Simulation summary

[DFT (r2SCAN)] Hf4ZrGa (C2/m): interband ε2 (3 eV) = 15, interband ε2 (5 eV) = 9.3
[DFT (r2SCAN)] La2Ru2Si (C2/c): mean Bader charge (La) = 1.22 e, mean Bader charge (Ru) = -1.18 e, mean Bader charge (Si) = -0.08 e
[DFT (r2SCAN)] ScCoRuIn (F-43m): states at the Fermi level = 0.77 per eV per atom
[DFT (r2SCAN)] Ti4Ni4Ge7 (I4/mmm): shear modulus = 86.5 GPa, Young's modulus = 220 GPa, Poisson ratio = 0.27, density = 7.41 g/cm³, hydrostatic bulk modulus = 160 GPa, universal anisotropy index = 0.07
[r²SCAN+rVV10] C10H8Cl2N2S2Si (P-1): electrons per atom (filled shells, N 2p) = 3.5, band centre from the valence band top (filled shells, N 2p) = -5.81 eV, electrons per atom (filled shells, H 1s) = 0.7, band centre from the valence band top (filled shells, H 1s) = -6.22 eV, electrons per atom (filled shells, Si 3p) = 1.4, band centre from the valence band top (filled shells, Si 3p) = -4.88 eV
[DFT (r2SCAN)] Zr3SnO (Cmcm): mean Bader charge (Zr) = 1.09 e, mean Bader charge (Sn) = -1.77 e, mean Bader charge (O) = -1.50 e
[DFT (r2SCAN)] In3Ga5 (P4/mmm): volume = 21 Å³ per atom
[r²SCAN+rVV10] PuBr3-type americium tribromide: net moment = 1.5 μB per atom